Computed values

Q: What does PBEsol+DMFT give for Sr2Cu2O5 (Pbam) (-2.4% uniaxial strain along [100])?
A: The largest persistent d-electron local moment in the paramagnet is 0.055 Bohr magnetons, the maximum equal-time d-shell moment is 0.862 Bohr magnetons and the mass enhancement factor is 1.157.

Task: estimate the PBEsol+DMFT result for FeCu2 (P21/m, No. 11) (remark: not the ground state).
Answer: largest persistent d-electron local moment in the paramagnet 2.220 Bohr magnetons and maximum equal-time d-shell moment 2.539 Bohr magnetons

Task: estimate the PBEsol+DMFT result for CoPd2 (Immm, No. 71).
Answer: largest persistent d-electron local moment in the paramagnet 1.863 Bohr magnetons and maximum equal-time d-shell moment 1.986 Bohr magnetons

Task: estimate the PBEsol+DMFT result for TiAg6Al5 (Cmmm, No. 65) ((001) biaxial strain, ε = +0.5%).
Answer: largest persistent d-electron local moment in the paramagnet 0.544 Bohr magnetons, maximum equal-time d-shell moment 1.756 Bohr magnetons and mass enhancement factor 1.256

Q: What does PBEsol+DMFT give for Mn2Pd3Ni (C2/m, No. 12) ([010] axis strained uniaxially by -0.8%)?
A: The largest persistent d-electron local moment in the paramagnet is 4.007 Bohr magnetons and the maximum equal-time d-shell moment is 4.091 Bohr magnetons.

Task: estimate the PBEsol+DMFT result for CrVHfN3 (P3m1, No. 156).
Answer: largest persistent d-electron local moment in the paramagnet 2.416 Bohr magnetons and maximum equal-time d-shell moment 2.751 Bohr magnetons

Q: What does PBEsol+DMFT give for Fe5Al3 (Cmmm, No. 65) ([001] axis strained uniaxially by -0.75%)?
A: The largest persistent d-electron local moment in the paramagnet is 2.060 Bohr magnetons and the maximum equal-time d-shell moment is 2.438 Bohr magnetons.

Q: What does PBEsol+DMFT give for Mn3Al2Si (Cmmm, No. 65)?
A: The largest persistent d-electron local moment in the paramagnet is 1.985 Bohr magnetons and the maximum equal-time d-shell moment is 2.587 Bohr magnetons.

Task: estimate the PBEsol+DMFT result for HfZr2Pd4Ge2Si2 (Immm, No. 71).
Answer: largest persistent d-electron local moment in the paramagnet 0.024 Bohr magnetons, maximum equal-time d-shell moment 0.779 Bohr magnetons and mass enhancement factor 1.012

Q: What does PBEsol+DMFT give for CrCl3 (Pm-3m) (remark: not the ground state)?
A: The largest persistent d-electron local moment in the paramagnet is 3.002 Bohr magnetons and the maximum equal-time d-shell moment is 3.158 Bohr magnetons.

Q: What does PBEsol+DMFT give for Mn6S3SeTe2 (Cm)?
A: The largest persistent d-electron local moment in the paramagnet is 4.513 Bohr magnetons and the maximum equal-time d-shell moment is 4.557 Bohr magnetons.

Task: estimate the PBEsol+DMFT result for FeCo2Ga (Fm-3m, No. 225) ((001) biaxial strain, ε = -0.8%).
Answer: largest persistent d-electron local moment in the paramagnet 2.575 Bohr magnetons and maximum equal-time d-shell moment 2.781 Bohr magnetons

Task: estimate the PBEsol+DMFT result for Fe3Cd (Pm-3n, No. 223).
Answer: largest persistent d-electron local moment in the paramagnet 2.248 Bohr magnetons and maximum equal-time d-shell moment 2.570 Bohr magnetons

Task: estimate the PBEsol+DMFT result for VTi2Pt2S10 (P-3m1) (on the lattice of VSn2Pt2S10).
Answer: largest persistent d-electron local moment in the paramagnet 1.354 Bohr magnetons, maximum equal-time d-shell moment 2.133 Bohr magnetons and mass enhancement factor 2.052

Task: estimate the PBEsol+DMFT result for Ru3GaGe2 (P6/mmm) (P6/mmm order with 60% unlike pairs).
Answer: largest persistent d-electron local moment in the paramagnet 0.277 Bohr magnetons, maximum equal-time d-shell moment 1.501 Bohr magnetons and mass enhancement factor 1.335

Q: What does PBEsol+DMFT give for ZnV2Se4 (C2/m, No. 12) ((001) biaxial strain, ε = +1%)?
A: The largest persistent d-electron local moment in the paramagnet is 0.961 Bohr magnetons, the maximum equal-time d-shell moment is 2.061 Bohr magnetons and the mass enhancement factor is 2.067.